Calculated properties

| Formula | Space group | Case | Functional | Remark | Result | experiment |
|---|---|---|---|---|---|---|
| ordered Mg₀.₅Zn₀.₅Se | P3m1 | - | PBEsol+D3+SOC | - | computed bandgap energy 1.43 eV | - |
| NbMoN (niobium molybdenum nitride) | P4/nmm | under biaxial strain of +1% in the (001) plane | DFT-r2SCAN | - | density of states N(E) averaged over approximately EF ± 0.2 eV 0.314 states/eV per atom; strain energy Es 4.998 meV/atom; average in-plane stress (tensile positive) 6.444 GPa | - |
| Pb2MgN6C6O6 | R-3 | - | DFT-r2SCAN | - | heat of formation -0.90 eV per atom | - |
| V-Zn-Ga compound VZn₂Ga | P4/mmm | - | PBEsol+DMFT | - | maximum long-time d-shell magnetic moment in the paramagnetic phase 0.318 μB; maximum short-time (τ = 0) d-shell moment 1.971 μB; mass enhancement m*/m 1.362 | - |
| ordered Sn₀.₁Ge₀.₃Si₀.₆ | R3m | under biaxial strain of -1.2% in the (0001) plane | DFT-r2SCAN | - | strain energy Es 3.970 meV/atom; average in-plane stress (tensile positive) -2.433 GPa | - |
| TlSbF6 | R-3 | - | PET-MAD-S 1.6 (machine-learned potential) | - | lowest ω_opt(Γ) (< 0 if imaginary) 45.04 cm-1 | - |
| Pd-Pt-Ni compound PdPtNi₈ | P4/m | - | DFT-PBEsol | - | density of states N(E) averaged over approximately EF ± 0.4 eV 1.475 states/eV per atom; spin polarisation in the vicinity of the Fermi level -61.30 %; arithmetic mean of the Voigt and Reuss shear moduli 95.09 GPa; polycrystalline Young's modulus (Hill) 250.7 GPa; highest Γ-point phonon frequency of the simulation cell 275.2 cm-1; highest spin moment of any atom 0.693 μB | - |
| RbAuF₄ (rubidium gold fluoride) | Immm | - | r2SCAN+D3(BJ)-ATM | - | heat of formation -1.96 eV per atom | - |
| Ca₃Mg₃N₄ (calcium magnesium nitride) | C2 | - | r2SCAN+D4 | doubtful: the cell and its end members may not have kept one structure | ΔH_mix relative to Ca₃N₂ (R3̄c) and Mg₃N₂ (R3̄c) 79.25 meV/atom | - |
| Sc-Zn-Al compound Sc₂ZnAl | P4/mmm | - | HSEsol | - | volume per atom 18.5 Å³ per atom | - |
| Heusler ZrPd2Al | Fm-3m | +2% biaxial strain in the (001) plane | SCAN | - | volume per atom 16.5 Å³ per atom | - |
| zinc-blende ZnTe | - | [001]–[110] shear strain: +4.5% | PBEsol+U | doubtful | static dielectric constant ε0 11.3 | unstrained ZnTe (zincblende, F-43m): static permittivity = 10.4 |
| Sc3LaAl8 | P3m1 | - | MACE-MPA-0 (machine-learned potential) | - | volume per atom 19.4 Å³ per atom | - |
| Ba₃In₂O₆ (barium indium oxide) | I4/mmm | under biaxial strain of -1% in the (110) plane | DFT-r2SCAN | without LO-TO splitting | top zone-centre optical mode 581 cm-1 | - |
| Na8SeS3 | Pm-3m | - | PBEsol+D3(BJ) | doubtful: it includes the strain energy of another functional's geometry | heat of formation -1.14 eV per atom | - |
| Al5 As3 Bi2 | R3m | in the Al₅As₃Sb₂ lattice | DFT-r2SCAN | - | lowest ω_opt(Γ) (< 0 if imaginary) 30.43 cm-1 | - |